[DFT-PBEsol] In2ZnGeO6 (R3): shear modulus (Hill average) = 59.59 GPa, Young's modulus (Hill average) = 157.7 GPa, elastic constant C11 = 289.2 GPa, elastic constant C12 = 145.1 GPa, elastic constant C13 = 80.70 GPa
[DFT-PBEsol] AgRbCs2F6 (Fm-3m): volume = 20.4 Å³/atom
[DFT-PBEsol] CuAg4Ba2Ge3 (P-4m2) (remark: doubtful): density of states within about 0.2 eV of the Fermi level = 0.420 states/eV per atom
[hybrid DFT (HSE06)] W2V2STe7 (P3m1), -2% biaxial strain in the (0001) plane: calculated band gap = 0.00 eV
[SevenNet-0 (machine-learned potential)] NiPtFe2N (P4/mmm), at a pressure of 10 GPa: shear modulus (Hill average) = 68.47 GPa, Young's modulus (Hill average) = 182.8 GPa, elastic constant C11 = 314.7 GPa, elastic constant C12 = 109.3 GPa, elastic constant C13 = 131.9 GPa, elastic constant C33 = 287.6 GPa
[DFT (LDA)] ZnAsP (P3m1): energy of formation = 0.14 eV/atom
[HSE06+D3] PF3 (Ama2), biaxial ε∥ = -1.5%, (100) plane: lattice constant a = 8.096 Å, lattice constant b = 8.013 Å, lattice constant c = 4.406 Å, density = 2.044 g/cm³, mean distance to the nearest neighbour = 1.576 Å, shortest distance from P to its first shell of neighbours = 1.576 Å
[rev-vdW-DF2] NbPtS2TeSe (P1), P1 order with 80% unlike pairs: energy of formation = -0.61 eV/atom
[DFT-PBEsol] ZrBi3AuNa2S8 (C2/m): energy of formation = -0.75 eV/atom
[DFT-PBEsol] RbNa2Tl3I6 (C2/m): mean electron mass = 0.36 m_e
[B3LYP] C6H11I3N2O (P21/c): calculated smallest direct gap = 3.250 eV
[mBJ] SnTl2Cl6 (Fm-3m): hole mass (harmonic mean over directions) = 1.293 m_e